[HSE06 ΔSCF on r2SCAN geometries] InGaZnO4 in the amorphous phase, In atom (neighbours O at 2.08, 2.09, 2.13, 2.20 and 2.27 Å; nearest metal Zn at 3.11 Å; 2.35 Å from the defect) at an O vacancy (charge +2; the missing O was bonded to 3 In and 1 Zn; nearest metals In at 2.2 Å, In at 2.4 Å, Zn at 2.5 Å, In at 2.5 Å and Zn at 3.1 Å) (remark: not checked against measurements; a learned potential made the glass; without the cell's charged background, about 0.2 eV higher per unit of positive charge): In 3d XPS binding energy shift vs. the mean over In atoms in the defect-free film = 0.68 eV